Simulation summary

crystal, space group, system, method, remark, solute–vacancy binding enthalpy at 0 K (positive when the pair is bound) [eV]
orthorhombic Ni₂Si (dinickel silicide), Pnma, "vacancy-mediated aluminum diffusion, replacing nickel, paired with a nickel vacancy, b the shortest and c the longest axis", r2SCAN meta-GGA, not checked against measurements, 0.19
ScAl, Pm-3m, "Ni migration by the vacancy mechanism, on Al's site, paired with a vacancy of Al", PBEsol on r2SCAN geometries, not checked against measurements, 0.22
Ni2Al3, P-3m1, "Sc migration by the vacancy mechanism, starting from Sc on Ni's site and a vacancy of Ni, whose lowest pair has Sc moved to Al's site", r2SCAN meta-GGA, not checked against measurements; may not be converged with the cell's size; the host rearranges differently round the pair and the lone vacancy, 1.68
orthorhombic TiSi₂ (titanium disilicide), Cmcm, "vacancy-mediated tin diffusion, on the Si site, paired with a V_Si, axes a < c < b", PBEsol on r2SCAN geometries, not checked against measurements, 0.40
tetragonal TiAl₃ (titanium trialuminide), I4/mmm, "vacancy-mediated iridium diffusion, starting from Ir_Al + V_Al, lowest-energy pair with Ir moved to the Ti site", RPBE on r2SCAN geometries, not checked against measurements; the host rearranges differently round the pair and the lone vacancy, 0.35
orthorhombic RhSi (rhodium monosilicide), Pnma, "vacancy-mediated molybdenum diffusion, replacing rhodium, paired with a rhodium vacancy, b the shortest and c the longest axis", optB86b-vdW on r2SCAN geometries, not checked against measurements, 0.23
hexagonal MoC (molybdenum monocarbide), P6̄m2, "vacancy-mediated germanium diffusion, Mo-site substitutional–vacancy pair, vacancy also on the Mo site", r2SCAN meta-GGA, not checked against measurements, 0.83
MoSi2, I4/mmm, "Be migration by the vacancy mechanism, on Si's site, paired with a vacancy of Si", optB86b-vdW on r2SCAN geometries, not checked against measurements; may not be converged with the cell's size, -0.46
TaB2, P6/mmm, "Mg migration by the vacancy mechanism, on Ta's site, paired with a vacancy of Ta", RPBE on r2SCAN geometries, not checked against measurements; a structure wasn't relaxed in its final electronic state, 0.01
hexagonal V₂AlC (vanadium aluminium carbide), P6₃/mmc, "vacancy-mediated zirconium diffusion, Al-site substitutional–vacancy pair, vacancy also on the Al site", PBEsol on r2SCAN geometries, not checked against measurements, 0.02
cubic ZrC (zirconium(IV) carbide), Fm3̄m, "vacancy-mediated cadmium diffusion, Zr-site substitutional–vacancy pair, vacancy also on the Zr site", r2SCAN meta-GGA, not checked against measurements, 3.06
cubic Al1 Os1, Pm3̄m, "vacancy-mediated calcium diffusion, Os-site substitutional–vacancy pair, vacancy also on the Os site", PBEsol on r2SCAN geometries, not checked against measurements, 0.37